Simulation summary

At the OFR2 level, Sr2FeO4 [I4/mmm] (spins parallel) shows a magnetization M of 0.5 μB/atom. At the HSE level, BaPbUCoO6 [I-4m2] (remark: doubtful: the run may have ended in a false, metastable or unconverged electronic or spin state) shows a magnetization M of 0.1 μB/atom. At the vdW-DF-cx level, GeMnSc [Pnma, #62] shows a magnetization M of 0.0 μB/atom. At the r²SCAN level, Se3V2 [R-3, #148] shows a magnetization M of 0.8 μB/atom. According to WC, Li3Ru2Y [P6/mmm, #191] has a magnetization M of 0.0 μB/atom. According to SOGGA, orthorhombic CaO3V (at 8 GPa) has a magnetization M of 0.1 μB/atom. At the SOGGA level, AlCuPtRu [F-43m, #216] (remark: doubtful) shows a magnetization M of 0.2 μB/atom. At the GGA-PBEsol level, AuBa2Co [R3m, #160] shows a magnetization M of 0.1 μB/atom.